As measured, KIO3 (P1) has a formation enthalpy of -501.4 kJ/mol (298 K). With DFT (PBE), we obtain for rhombohedral potassium iodate in R3m (R3 starting geometry) a formation energy of -0.89 eV/atom. With DFT (PBE), we obtain for HfSiC₂ in P3m1 (P3m1 ordering, 12% unlike pairs) (remark: doubtful: it includes the strain energy of another functional's geometry) a formation energy of -0.11 eV/atom. Calculations on Zr₂PtNiSi₄ in Pm with DFT (PBE) (remark: doubtful: it includes the strain energy of another functional's geometry) yield a formation energy of -0.66 eV/atom. Calculations on KScZr2O6 in Amm2 with SCAN yield a formation energy of -3.39 eV/atom. With PBE+U, we obtain for Cu₂FeInF₇ in Imma a formation energy of -2.09 eV/atom. With MACE-MPA-0 (machine-learned potential), we obtain for SrAl₂HfO₆ in R32 a formation energy of -3.15 eV/atom. With DFT (PBE), we obtain for Li₆NBr₃ in C2/m a formation energy of -1.14 eV/atom. Calculations on BiVSe₄ in Cmmm with DFT (PBEsol) yield a formation energy of -0.21 eV/atom. With r2SCAN meta-GGA, we obtain for K₄PbCTe in R3m (remark: doubtful: it includes the strain energy of another functional's geometry) a formation energy of -0.05 eV/atom. Calculations on LaCaBi in I4/mmm with AM05 (remark: doubtful: it includes the strain energy of another functional's geometry) yield a formation energy of -0.74 eV/atom. Calculations on Pb3Si5 in P3m1 with DFT (PBE) yield a formation energy of 0.30 eV/atom. With PBE+D3(BJ), we obtain for zinc silicon nitride (ZnSiN₂) in P-6m2 a formation energy of 0.35 eV/atom.